Calculated properties

r2SCAN gives a random alloy of Fe1.5Cu1.5Sn (space group P63/mmc) a formation energy of 0.13 eV/atom.
r2SCAN predicts that a random alloy of Co21Ge1.5W0.5B6 (space group Fm-3m, cubic) has a formation energy of -0.11 eV/atom.
r2SCAN gives a random alloy of Sr(Rh1−xIrx)2 (x = 0.25) (space group Fd-3m, cubic) a formation energy of -0.29 eV/atom.
r2SCAN predicts that EuCu2Sn2 (space group C2/m) has a formation energy of -0.40 eV/atom.
r2SCAN+U gives a random alloy of FexAl1−xF3 (x = 0.25) (space group R-3c, rhombohedral) a formation energy of -3.56 eV/atom.
r2SCAN gives Al7InN8 (space group Cm, monoclinic) a formation energy of -1.39 eV/atom.
r2SCAN+U gives a random alloy of GdNi0.5Fe0.5O3 (space group Pnma) a formation energy of -2.62 eV/atom.
r2SCAN gives a random alloy of MgxZn1−xSiN2 (x = 0.25) (space group Pna21, orthorhombic) a formation energy of -1.07 eV/atom.